Computed values

ScNbNi$_4$Al$_2$ (P$\bar{6}$m2) was studied in SevenNet-l3i5 (machine-learned potential), where its bulk elastic modulus equals 154 GPa.